Calculated properties

SrCaZn2Cl8 (I-4) by HSE06 => highest zone-centre vibration of the computed cell 281.1 cm⁻¹, energy of mixing from SrZnCl4 and CaZnCl4 in the I41/a structure 2.681 meV/atom